Computed values

According to Boltzmann equation in PET-MAD, on a structure that the potential relaxed and DFT didn't, the barium platinum sulfide BaPt₂S₄ (No. 62) (temperature: 300) has a mean lattice thermal conductivity κL at 300 K (BTE, machine learning potential) of 5.01 W/m-K, a lattice thermal conductivity along the most conductive direction at 300 K from the Boltzmann transport equation with a machine-learned potential of 9.09 W/m-K, a κL along the lowest-κ direction at 300 K (MLIP, BTE) of 1.56 W/m-K, a highest-to-lowest directional ratio of lattice thermal conductivity κl at 300 K obtained by solving the BTE with a machine learning potential (MLP) of 5.83, a Tr(κL)/3 of the isotope-pure crystal at 300 K from the phonon Boltzmann equation with an ML interatomic potential of 5.08 W/m-K and an average phonon linewidth-to-frequency ratio at 300 K from the Boltzmann transport equation with a machine-learned interatomic potential of 0.8 %.